Computed values

| compound | system | method | E_def(surface) [eV] | energy cost of distorting the adsorbate from its free geometry to its adsorbed geometry [eV] | interaction energy of the strained adsorbate and surface in the distortion/interaction analysis [eV] | nonlocal correlation contribution to the adsorption energy (dispersion) [eV] |
|---|---|---|---|---|---|---|
| aniline adsorbed on GaN(10-10), with one NH2 on each top Ga and one H on each top N | associative (non-dissociative) adsorption at 1.01 nm⁻² | r2SCAN+rVV10 | 0.09 | 0.01 | -0.82 | -0.33 |